* LiAg3O2 (Pn-3m): r2SCAN meta-GGA density of states within about 0.4 eV of the Fermi level 0.473 states/eV per atom
* Al2Ni (Cmmm): r2SCAN meta-GGA energy of formation -0.35 eV/atom
* Ga3ZnSi4 (Imm2): vdW-DF2 density of states within about 0.2 eV of the Fermi level 0.383 states/eV per atom
* TiNi2In (Fm-3m): r2SCAN meta-GGA lattice constant a 6.067 Å, density 8.332 g/cm³, mean distance to the nearest neighbour 2.627 Å; vs lab value: a = 6.099 Å (Cu2MnAl type)
* ordered PbSe0.75Te0.25 (C2/m): DFT-LDA volume 28.2 Å³/atom
* AlCaSr2 (P4/mmm): MACE-MPA-0 (machine-learned potential) energy of formation -0.05 eV/atom
* LiSrAs (P4/nmm): r2SCAN meta-GGA (remark: doubtful) hole mass (harmonic mean over directions) 0.343 m_e
* HfTiN2S (I4mm), +1% biaxial strain in the (001) plane: HSE06 hybrid DFT volume 18.4 Å³/atom
* AlTe (R-3m): GW (G0W0@PBEsol) theoretical band gap 1.66 eV
* IrPS (P213), +1.2% uniaxial strain along [001]: HSE06 hybrid DFT density 9.379 g/cm³, mean distance to the nearest neighbour 2.224 Å, shortest distance from P to its first shell of neighbours 2.166 Å, longest distance from P to its first shell of neighbours 2.354 Å, mean transverse strain -0.167 %; vs lab value: unstrained IrPS (pyrite type): density 9.4 g/cm³ (298 K, X-ray density)
* NbTlNa2O4 (I-42m): MACE-MPA-0 (machine-learned potential) (remark: doubtful: it relaxed to a cell whose proportions differ from the given one's by over 8%) volume 18.0 Å³/atom
* wolframite-type VInO4 (P2/c), +1.5% biaxial strain in the (100) plane: DFT (PBEsol) theoretical band gap 1.58 eV
* HgRhNiIn (F-43m): r2SCAN+rVV10 energy of formation -0.09 eV/atom
* WNiF6 (R-3): r2SCAN+rVV10 energy of formation -2.49 eV/atom
* SnRuCoMn (Pmmm): HSE06 hybrid DFT density of states within about 0.4 eV of the Fermi level 0.413 states/eV per atom, spin polarisation near the Fermi level -23.04 %, highest zone-centre vibration of the computed cell 255.9 cm⁻¹, largest spin moment on one atom 4.194 μB, energy of mixing from MnCo2Sn and MnRu2Sn in the P4/mmm structure -14.96 meV/atom
* ordered Na0.25Li0.75H (Pm-3m): PET-OMAD-S (machine-learned potential) volume 9.7 Å³/atom